First-principles data

HfSi (space group Pnma), (001) surface, outer planes as cut: Hf/Si/Si/Hf at depths of 0.0/0.1/1.2/1.3 Å, axes: 6.9 × 3.8 × 5.2 Å
functional: optB88-vdW//rev-vdW-DF2
remark: not checked against measurements
E_vac − E_F: 4.1 eV

bare MgO(100) surface, O atom (bonded to C, and to Mg of the surface) of intact adsorbed HCOOH, coverage 0.71 per nm²
functional: r2SCAN ΔSCF on r2SCAN+rVV10 geometries
remark: at best metastable, as a reacted form is lower
O 1s core-electron binding energy (CEBE) from the adsorbate-free substrate's vacuum level on a scale anchored to one measured line: 535.08 eV
O 1s relative binding energy (substrate line set to zero): 1.20 eV
initial-state contribution to the O 1s core-level shift relative to the substrate peak: 0.42 eV
final-state contribution to the O 1s core-level shift relative to the substrate peak: 0.78 eV

monoclinic hafnium oxide (space group P21/c), P substituting for O (P(O)), charge +2, spin 1/2, on the O site with 3 Hf at a mean 2.08 Å, about C1 symmetry
functional: DD-PBE0 on HSE06 geometries
remark: this charge is never the stable one
combined contribution of all hafnium atoms to the net spin magnetisation: 0.14 electrons
combined contribution of all oxygen atoms to the net spin magnetisation: 0.30 electrons
combined contribution of all phosphorus atoms to the net spin magnetisation: 0.56 electrons

gaseous [LiBr]2, name: lithium bromide dimer
functional: binary-encounter-Bethe (BEB) theory on Hartree-Fock orbitals with an ωB97M-V threshold
remark: not checked against measurements
total electron impact ionisation cross-section at 70 eV: 11.7 Å²
total electron impact ionisation cross-section at 100 eV: 10.7 Å²
total electron impact ionisation cross-section at 200 eV: 7.81 Å²
total electron impact ionisation cross-section at 500 eV: 4.31 Å²
total electron impact ionisation cross-section at 1000 eV: 2.55 Å²

interstitial H in amorphous In-Ga-Zn oxide (In:Ga:Zn = 3:1:2), charge 0, with H bonded to In at 2.40 Å, and 2.40 Å from the nearest O
functional: DFT-r2SCAN
remark: a learned potential made the glass
net Bader charge of H: -0.04 e

amorphous oxide with a metal composition of In:Ga:Zn = 1:1:2, In atom (neighbours O at 2.03, 2.14, 2.18, 2.23, 2.26 and 2.55 Å; nearest metal Ga at 2.86 Å; 4.3 Å from the defect) at an O vacancy (charge +1; the missing O was bonded to 2 Ga and 1 Zn; nearest metals Ga at 1.5 Å, Ga at 1.8 Å, Zn at 2.0 Å, In at 3.2 Å and Zn at 3.2 Å)
functional: LAK on r2SCAN geometries
remark: not checked against measurements; a learned potential made the glass; the structure isn't a minimum in HSE06; the isotropic part lacks core polarization; this form is never the stable one in HSE06
Fermi contact term for ¹¹⁵In: 41.6 MHz
¹¹⁵In hyperfine interaction along the principal axis of weakest coupling: 40.5 MHz
principal hyperfine parameter A_ii of ¹¹⁵In (second largest in magnitude): 40.9 MHz
¹¹⁵In A-tensor principal value (largest by absolute value): 43.6 MHz

vanadium disilicide (space group P6222), suspended (0001)-oriented film, 0.21 nm in thickness,, 1 atomic layer
functional: DFT-r2SCAN
remark: this method missed its lab check on elements' work functions; magnetic here, unlike the bulk, perhaps spuriously
work function: 4.67 eV

aluminum nitride (space group P63mc), N knock-on, wurtzite structure, bonded to 4 Al, 192-atom cell at 0 K, kicked about 3° off [000-1], 3° from pointing at a bonded neighbour, on a line that passes 0.1 Å from the Al atom 1.9 Å ahead, one trajectory after a recoil of 117 eV
functional: r2SCAN molecular dynamics
PE at 292.4 fs, referenced to the perfect lattice: 32.68 eV
PE at 437.7 fs, referenced to the perfect lattice: 25.57 eV

an isolated pair of neutral Li and F atoms, lowest electronic state found, classical scattering by the repulsive part of the potential, by centre-of-mass energy
functional: scalar-relativistic CCSD(T)
remark: not checked against measurements; less sure, as one determinant describes the pair poorly
MTCS at 1000 eV: 0.135 Å²
MTCS at 3000 eV: 0.0403 Å²

Si(110), with one H on each top Si atom, after adsorbing 1.6 HF per nm², removal of one surface atom as SiF2(g), 1.25 nm² cell
functional: r2SCAN+rVV10
remark: not checked against measurements; a rebuilt layer, which a real surface needn't reach; an upper bound
energy cost of removal at the easiest site found, with any ligands abstracted from the surface: 1.65 eV

molybdenum disulfide (space group P63/mmc), 2H polytype, in tension along [2-1-10], other stresses relaxed
functional: r2SCAN+rVV10
E_strain at tensile strain ε = 15%: 175.8 meV/atom

polar orthorhombic (Pca21) ZrO2 with Sn on 3.12% of the cation sites and uncompensated vacancies on 1.56% of the O sites, stress-free, one quasi-random Zr31SnO63 cell
functional: DFT-HSE06
remark: not checked against measurements
⟨ε^S⟩, static relative permittivity: 25.4
mean high-frequency relative permittivity: 4.77
static dielectric constant along the long a axis at fixed strain: 21.6
ε_22^S (static): 26.9
clamped static relative permittivity along the polar axis c: 27.6

slab model of the tetragonal Hf0.5Zr0.5O2 (101) surface (P42/nmc, free-standing, 5 cation layers), indexed on a 3.6 × 3.6 × 5.2 Å cell, Hf and Zr in alternate planes, with 2 × (O replaced by 2 F) on each face per 45 Å² cell
functional: LDA on r2SCAN+rVV10 geometries
remark: not checked against measurements
surface formation energy (mean of both faces, relative to the crystal and free HF and H2O at 0 K): -0.1 J m-2
E_form referenced to monoclinic P21/c bulk and free molecular HF and H2O at 0 K: 50.2 meV per cation
energy of the parent bulk crystal relative to the bulk monoclinic (P21/c) phase: 84.7 meV per cation
energy of the exchange reaction between the bare film and HF, evolving H2O, per O replaced by 2 F (negative if exothermic): -2.204 eV
magnitude of the vacuum-level offset between the two faces: 0.05 eV

the reaction CCCC(CF)O* → CCCC(C)O* + F* on Al-terminated θ-CuAl2(001)
functional: RPBE//rev-vdW-DF2
remark: not checked against measurements; the surface itself rearranges
Δ_rE for separately adsorbed species: -2.20 eV

corundum (alumina), O vacancy, neutral, 1e20 defects/cm³
functional: PBEsol (partly with r2SCAN force constants) + T-matrix and Boltzmann transport
remark: the same calculation in r2SCAN missed its lab check; a lower structure may have been missed; this charge state may not be the stable one
mean phonon relaxation rate due to defect scattering at 2 THz: 0.30 ns⁻¹
mean phonon relaxation rate due to defect scattering at 3 THz: 1.5 ns⁻¹
mean phonon relaxation rate due to defect scattering at 4 THz: 6.0 ns⁻¹
mean phonon relaxation rate due to defect scattering at 6 THz: 80 ns⁻¹
mean phonon relaxation rate due to defect scattering at 8 THz: 76 ns⁻¹
mean phonon relaxation rate due to defect scattering at 12 THz: 68 ns⁻¹

wz-Ga0.75Sc0.25N with a cation-site B concentration of 16.7%, stress-free, one quasi-random Ga28Sc12B8N48 cell
functional: DFT-r2SCAN
remark: not checked against measurements
longitudinal wave velocity along the c axis at constant electric displacement: 7.51 km/s

InGaZnO4 in the amorphous state, In atom (neighbours O at 2.09, 2.17, 2.19, 2.20 and 2.20 Å; nearest metal Zn at 2.89 Å; 2.5 Å from the defect) at an O vacancy (charge +2; the missing O was bonded to 2 In and 1 Ga; nearest metals Ga at 2.4 Å, In at 2.5 Å, In at 2.5 Å, Ga at 3.0 Å and Zn at 3.1 Å)
functional: r2SCAN ΔSCF
remark: not checked against measurements; a learned potential made the glass; without the cell's charged background, about 0.2 eV higher per unit of positive charge
In 3d chemical shift in binding energy, referenced to the average of all In sites in the defect-free film: 0.43 eV

clean (-111)-oriented slab of monoclinic ZrO2, reaction Zr* + TaF5(g) → [1 Ta in Zr's place, with 1 F adsorbed]* + ZrF4(g) at a top Zr atom (originally bonded to 6 O), 1.33 nm² cell
functional: RPBE//r2SCAN+rVV10
remark: not checked against measurements
calculated reaction energy of the conversion reaction: -0.48 eV

neutral Mn atom interacting with a neutral Au atom in vacuum, lowest electronic state found, spin-unrestricted
functional: scalar-relativistic r2SCAN
difference between the numbers of majority- and minority-spin electrons at 0.8 Å: 2
difference between the numbers of majority- and minority-spin electrons at 0.9 Å: 2
difference between the numbers of majority- and minority-spin electrons at 1 Å: 2
difference between the numbers of majority- and minority-spin electrons at 1.1 Å: 2
difference between the numbers of majority- and minority-spin electrons at 1.2 Å: 2
difference between the numbers of majority- and minority-spin electrons at 1.3 Å: 4

F overlayer of adatoms on Si-terminated Mo3Si(110), 1.35 nm² cell
functional: rev-vdW-DF2
work function Φ at 0.7 nm⁻²: 4.95 eV
mean atoms-in-molecules (Bader) net charge per adsorbate at 0.7 per square nanometre: -0.88 e
work function Φ at 3.0 nm⁻²: 5.68 eV
mean atoms-in-molecules (Bader) net charge per adsorbate at 3.0 per square nanometre: -0.87 e
work function Φ at 5.9 nm⁻²: 6.62 eV
mean atoms-in-molecules (Bader) net charge per adsorbate at 5.9 per square nanometre: -0.85 e

one W atom on suspended single-layer 1H-MoS2 containing one Mo vacancy
functional: r2SCAN+rVV10
remark: this method missed its lab check
E_bind at the most favourable binding site, free-atom reference, positive when bound: 15.70 eV
ΔE at the most stable site vs. bulk W: -7.34 eV
energy at the most stable site relative to an adatom on the pristine sheet: -13.77 eV

the gas-phase ion-pair formation e⁻ + Si(SiH3)Cl3 → Si(SiH3)Cl2⁺ + Cl⁻ + e⁻
functional: PBE0-D3(BJ)//ωB97X-D3(BJ)
remark: not checked against measurements
E_th (thermochemical, 0 K): 8.32 eV

4H-silicon carbide (space group P63mc), W substituting for Si (W(Si)), 4H polytype, charge +1, spin 1/2, on the quasi-cubic site of Si, about Cs symmetry, nucleus: Si with 4 C at 1.87 to 1.90 Å, 3.14 Å from the atom with the most spin, mean of 2 alike
functional: DFT-HSE06
Voronoi spin population of the atom: 0.008 electrons
N_s↑ − N_s↓ in the atom's PAW sphere: 0.002 electrons
p-orbital spin population in the atom's PAW sphere: 0.003 electrons

the gas-phase dissociation RhCp(C2H4)⁺ → Rh(C2H4) + Cp⁺
functional: ωB97M-V//ωB97X-D3(BJ)
remark: not checked against measurements
dissociation energy (T = 0 K): 4.85 eV

bare Ru(0001) surface, N atom (bonded to 2 C and Ta, and to Ru of the surface; one of 3 alike) of intact adsorbed Ta(NMe2)5, coverage 0.99 per nm²
functional: PBEsol ΔSCF on r2SCAN+rVV10 geometries
remark: not checked against measurements; at best metastable, as a reacted form is lower
core-level N 1s binding-energy shift (relative to N bonded to 2 C and Ta in gaseous Ta(NMe2)5, 1.45, 1.45 and 2.04 Å from its heavy neighbours, after adding the adsorbate-free surface's work function): 0.72 eV

NbRh (space group Pmma), (101) top surface, current in that plane and perpendicular to [010], single crystal with fully diffuse surfaces
functional: PBEsol + a Boltzmann size-effect model
remark: not checked against measurements; its bulk resistivity comes from a calculation that missed its lab check; the lattice has imaginary phonons at 295 K in one or more functionals
thin-film resistivity at 295 K and 5 nm thickness: 60.1 μΩ·cm
thin-film resistivity at 295 K and 10 nm thickness: 53.0 μΩ·cm
thin-film resistivity at 295 K and 20 nm thickness: 49.5 μΩ·cm

bare TiN(100), reaction MoCl5 → MoCl4* + Cl*, 1.16 nm² cell, gas at 10 Pa
functional: transition-state theory on rev-vdW-DF2//r2SCAN+rVV10
remark: this method missed its lab check on sticking probabilities; the product can fall back, so it assumes a further step that takes 1 s
base-10 logarithm of the per-site net rate in s⁻¹ at 150 °C, assuming no competing reactions: 2.5
base-10 logarithm of the per-site net rate in s⁻¹ at 250 °C, assuming no competing reactions: 2.8
base-10 logarithm of the per-site net rate in s⁻¹ at 350 °C, assuming no competing reactions: 2.4
base-10 logarithm of the per-site net rate in s⁻¹ at 450 °C, assuming no competing reactions: 2.1

an extra Ru atom in amorphous ZrO2, charge +1, mean over cells' lowest sites
functional: DFT-r2SCAN
remark: a learned potential made the glass
q_Bader(Ru): 0.72 e
M_tot: 1 μB

CH2CHC(O)CHCCHC adsorbed on Ni(111)
functional: rev-vdW-DF2
remark: this method missed its lab check
E_f [CH4(g)/H2O(g)/H2(g) reference]: 7.76 eV

β-Si3N4(0001) with 6.0 NH2 and 6.0 NH per nm², band of the rock of NH2 bonded to Si (mixed with the Si-N stretch of NH2 bonded to Si; motion of the slab's own bonds; the higher in wavenumber of 2 such; 6 modes per cell) at the reacting site after the step N-MoF5* + NH3 → N-MoF4(NH2)* + HF (earlier: MoF6 binds at N-H and loses F as HF; one surface proton had also moved), 1.5 nm² cell
functional: r2SCAN+rVV10
remark: not checked against measurements; the product may have lower forms; less sure, as it couples to atoms that were held
IR intensity per cell from the dynamic dipole normal to the surface: 27 km/mol

indium nitride (space group P63mc), Sn_In at the (0001) I1 stacking fault, charge +1
functional: HSE06 on r2SCAN geometries
remark: not checked against measurements
dopant segregation energy at the site closest to the fault plane, taken from the side of the polar fault with the lower dopant energy, negative values meaning segregation is favored: 0.022 eV
dopant segregation energy at the most favorable site near the fault, taken from the side of the polar fault with the lower dopant energy, negative values meaning segregation is favored: -0.004 eV

HF2⁻ attack on a VO(OH)2-OVO(OH)2 cluster representing V2O5 with V–O bond rupture in aqueous medium, 3 further explicit waters, etchant at 1 mol/L, a path on which the metal first binds the new group
functional: ωB97M-V/SMD//B3LYP-D4
remark: this method missed its lab check; includes the metal's uptake of water; the metal may hold too few waters; forms with a further bridge, which can be much lower, were left out
product complex (PC) electronic energy relative to infinitely separated reactants: -81.9 kJ mol⁻¹